ordered In0.5Ga0.5Al2NAs2 (Cm) was studied in BEEF-vdW (remark: doubtful: it includes the strain energy of another functional's geometry), where its energy relative to the composition-weighted average of InAl2NAs2 and GaAl2NAs2 in their P3m1 forms equals -4.273 meV per atom.